Within DFT-r2SCAN, the (221) surface of Co3 Pt5 in Cmmm is found to have a surface energy σ of 1.7 J/m². Within r²SCAN+U+rVV10, the (001) surface of Li4 Mo3 O8 in C2 is found to have a surface energy σ of 0.8 J/m². Within DFT-r2SCAN, the (100) surface of Hf5 N4 Zr1 in C2/m is found to have a surface energy σ of 1.8 J/m². Within DFT-r2SCAN, the (111) surface of Li2 Pt5 Si3 in Cmc2₁ is found to have a surface energy σ of 1.2 J/m². The (011) surface of Pt3 Rh13 in Amm2 was studied in DFT-r2SCAN, where its surface energy σ equals 2.5 J/m². The (211) surface of Zn2SiSe4 in I-42m was studied in r²SCAN+rVV10, where its surface energy σ equals 0.6 J/m². Within r²SCAN+rVV10, the (103) surface of Ga1 Rh1 Sc2 in P4/mmm is found to have a surface energy σ of 1.7 J/m². The (100) surface of B6 Ni21 U2 in Fm3̄m (non-spin-polarized) was studied in RPBE, where its surface energy σ equals 2.0 J/m². Within DFT-r2SCAN, the (221) surface of In1 O1 Pr3 in Pm3̄m is found to have a surface energy σ of 1.1 J/m². Within r²SCAN+D4, the (011̄5) surface of Ga2 I6 Zr1 in R3̄ is found to have a surface energy σ of 0.1 J/m². The (112̄1) surface of Fe3 Si2 Tm1 in P6/mmm was studied in DFT-r2SCAN, where its surface energy σ equals 2.0 J/m². The (101̄2) surface of Ag1 Er1 Sn1 in P6₃mc was studied in DFT-r2SCAN, where its surface energy σ equals 1.2 J/m². The (100) surface of Al1 Cu2 Ga1 S4 in I4̄ was studied in r²SCAN+rVV10, where its surface energy σ equals 1.2 J/m². The (10-11) surface of Hf2AlC MAX phase in P63/mmc was studied in DFT-r2SCAN, where its surface energy σ equals 2.2 J/m². Within DFT-r2SCAN, the (401) surface of O19 Sr7 W4 in C2/m is found to have a surface energy σ of 0.7 J/m². Within DFT-r2SCAN, the (210) surface of Mg1 O2 Zn1 in Pna2₁ is found to have a surface energy σ of 1.3 J/m².